Crystal & Symmetry & Case & Functional & Remark & Result \\
\hline
an isolated pair of neutral Na and W atoms & - & lowest electronic state found, spin-unrestricted & scalar-relativistic CCSD(T) & unlike r2SCAN's & net number of unpaired spins (0.6 Å apart) 1; net number of unpaired spins (1.1 Å apart) 1 \\
a free-standing (110) film of 3 cation layers cut from rock salt (Fm-3m) ZnO & - & bare & r²SCAN on r²SCAN+rVV10 geometries & not checked against measurements & energy of the crystal that it was cut from relative to the bulk wurtzite (P63mc) phase 203.3 meV per cation \\
YPdSi & #59 & crystal structure from r2SCAN, cell edges a, c, b in order of increasing length & r²SCAN+SOC & - & mean Fermi velocity 5.09 ×10⁵ m/s \\
gas-phase reaction SiH2Me2 → SiHMe + CH4 & - & - & ωB97M-V//PBE0-D3(BJ) & this method missed its lab check & activation enthalpy at 298 K (one step) 310.6 kJ/mol; Gibbs energy of activation at 298 K and 1 bar (one step) 306 kJ/mol; Gibbs energy of activation at 500 K and 1 bar (one step) 303 kJ/mol; Gibbs energy of activation at 700 K and 1 bar (one step) 300 kJ/mol \\